First-principles data

formula & symmetry & case & theory & remark & result \\
\hline
hafnon (HfSiO4) & - & Al–vacancy defect pair (Al_{Si}–V_{O}), charge 0, spin 1/2, about Cs symmetry, nucleus: O with 1 Si at 1.65 Å and 2 Hf at 2.15 to 2.24 Å, 3.85 Å from the atom with the most spin & DD-PBE0 on HSE06 geometries & - & isotropic ¹⁷O hyperfine coupling a -13.8 MHz; axial ¹⁷O hyperfine coupling b (A∥ = a + 2b) -2.19 MHz; net spin on the atom (in its Voronoi cell) 0.053 electrons \\
TiAlN2 & I41/amd & Bi diffusing by the vacancy mechanism, ordered alloy, substitutional on the N site, paired with a N vacancy & RPBE on r2SCAN geometries & the same calculation in r2SCAN missed its lab check & activation energy of diffusion at a fixed vacancy concentration 2.10 eV \\
Si-N bond breaking by H2O (HF-assisted, aqueous, Si3N4 cluster model Si(NH2)2(OH)-NHSiH3) & - & 3 extra explicit H2O, [etchant] = 1 M, associative pathway & r2SCAN-D4/SMD//B3LYP-D4 & this method missed its lab check; the change with temperature is unreliable; probably overstates the barrier, as another protonated group would leave first; ωB97M-V's Si-N barriers are far below those from measured etch rates & log10 of the Eyring rate per bond in s⁻¹ (80 °C, 1 mol/L of etchant) 3.4 \\
reaction of ZrCl4 with PH3 to form Zr(PH2)Cl3 and HCl in the gas phase & - & - & transition-state theory with Eckart tunneling on CCSD(T)//ωB97X-D3(BJ) & the same calculation in ωB97M-V missed its lab check on rates; its basis overbinds saddles with such heavy atoms, so the barrier is probably too low & log10 of the rate constant in cm³ molecule⁻¹ s⁻¹ (100 °C, high-pressure limit) -33.8; log10 of the rate constant in cm³ molecule⁻¹ s⁻¹ (200 °C, high-pressure limit) -29.2; log10 of the rate constant in cm³ molecule⁻¹ s⁻¹ (300 °C, high-pressure limit) -26.3; log10 of the rate constant in cm³ molecule⁻¹ s⁻¹ (400 °C, high-pressure limit) -24.1 \\
amorphous In-Ga-Zn oxide (In:Ga:Zn = 1:4:1) & - & Ga atom (bonded to 5 O at 1.86 to 2.00 Å), defect-free, quenched sample 3 & DFT-r2SCAN & such values missed their lab check; a learned potential made the glass & quadrupole coupling C_Q of ⁷¹Ga 10.8 MHz; field-gradient asymmetry η 0.49 \\
amorphous indium gallium oxide with an atomic In:Ga ratio of 1:1 & - & Ga atom (bonded to 5 O; 3.34 Å from the defect) at interstitial H (charge -1; as a hydroxyl; nearest metals Ga at 2.3 Å, Ga at 2.5 Å, In at 2.6 Å, Ga at 2.6 Å and In at 2.9 Å) & HSE06 on r2SCAN geometries & such values missed their lab check; a learned potential made the glass; metals trap two of the electrons, and in HSE06 such forms are almost never as stable as charge +1; includes a lasting rearrangement of the glass & quadrupole coupling C_Q of ⁷¹Ga -25.4 MHz \\
a Si vacancy with added H near the interface of HfSiO4 on Si(001) & - & 3.1 Å into the Si from interface 1, the upper (001) face of Si against HfSiO4 & DFT-r2SCAN & one site in one model; includes a wider rearrangement of the stack; the same calculation in HSE06 missed its lab check & transition level above valence band of Si (0/-1) 0.59 eV \\
HfO2:Sr (Pca2₁, 6.25% cation-site substitution, 3.12% of O sites vacant for charge balance) & - & epitaxially strained to the (001) plane of the polar phase at 0% biaxial strain, in its own lowest-energy orientation, single Hf30Sr2O62 SQS & DFT (LDA) & not checked against measurements & shortest edge of the pseudocubic cell 4.981 Å; middle edge of the pseudocubic cell 5.046 Å; longest edge of the pseudocubic cell 5.206 Å \\